Simulation summary

formula & system & theory & remark & result \\
\hline
one adsorbed Fe atom on the bare (10$\bar{1}$0) surface of GaN & - & GGA-PBEsol & the same calculation in r2SCAN+rVV10 missed its lab check on barriers; the adatom is metastable, as it's lower once it enters or rearranges the surface & hopping diffusion barrier in the easiest direction 0.269 eV; hopping diffusion barrier in the second easiest direction 1.360 eV \\
hydroxylated rutile SnO2(110), with 4.7 terminal OH and 4.7 bridging OH per nm² & ordered monolayer of the aminosilane C8H21NSi (O-H* + R-SiMe2(NMe2) → O-SiMe2R* + HNMe2, R = butyl), 3.11 molecules per nm², 2 per cell & r2SCAN+rVV10 on rev-vdW-DF2 geometries & this kind of calculation missed its lab check; sensitive to the slab's thickness; such changes were mostly too negative & change in work function on coating (the step in the vacuum level, with no band bending) -0.38 eV \\
gas-phase dissociative electron attachment e⁻ + Ga(NH2)(NHtBu)2 → Ga(NH2)(NHtBu) + NHtBu⁻ & - & ωB97M-V//ωB97X-D3(BJ) & not checked against measurements & thermochemical threshold energy at 0 K 2.84 eV \\
amorphous phase of In-Ga-Zn-O with 3:2:1 cation stoichiometry & O atom (bonded to 2 Ga; 2.87 Å from the defect) at an O vacancy holding one H (charge -1; as H on metal; the missing O was bonded to 2 In, 1 Ga and 1 Zn; nearest metals Ga at 2.1 Å, In at 2.1 Å, Zn at 2.5 Å, In at 2.5 Å and In at 3.6 Å) & r2SCAN meta-GGA & such values missed their lab check; a learned potential made the glass; metals trap two of the electrons, and in HSE06 such forms are almost never as stable as charge +1; includes a lasting rearrangement of the glass & quadrupole coupling C_Q of ¹⁷O 4.70 MHz; field-gradient asymmetry η 0.45 \\